Crystal & Symmetry & Method & Result \\
\hline
orthorhombic Fe1 K2 Se2 & Ibam & r²SCAN+rVV10 & volume 28.3 Å³ per atom \\
triclinic C$_{12}$H$_{12}$N$_{10}$O$_{10}$S$_2$Zn & P$\bar{1}$ & r²SCAN+rVV10 shifted to the HSE06 gap & refractive index at 589 nm (at 25° from a) 1.61; refractive index at 589 nm (at 29° from b) 1.72; refractive index at 589 nm (at 56° from c) 1.81 \\